First-principles data

Compound & Case & Theory & Remark & E_seg vs. substitutional solute in bulk Mo (E_seg < 0: segregation favored) [eV] \\
\hline
Mg located at the Σ7 (321)[1̄11] symmetrical tilt grain boundary in body-centred cubic Mo & Mo-site substitution at the loosest site, GB area per solute 0.93 nm² & r2SCAN & this method missed its lab check & -0.50 \\